First-principles data

Crystal  Space group  Method  Result
CaRh4B  No. 191  r²SCAN  nearest neighbours (Rh–B) 2.13 Å; nearest neighbours (Rh–Rh) 2.66 Å; nearest neighbours (Ca–Rh) 3.06 Å
Rb2UHfO6  No. 225  r²SCAN  nearest neighbours (U–O) 2.10 Å; nearest neighbours (Hf–O) 2.11 Å; nearest neighbours (Rb–O) 2.98 Å
RhPt6Sb  No. 123  r²SCAN  nearest neighbours (Pt–Pt) 2.77 Å; nearest neighbours (Rh–Pt) 2.77 Å; nearest neighbours (Pt–Sb) 2.82 Å
SrCaAuSn  No. 216  r²SCAN  nearest neighbours (Ca–Au) 3.32 Å; nearest neighbours (Sr–Sn) 3.32 Å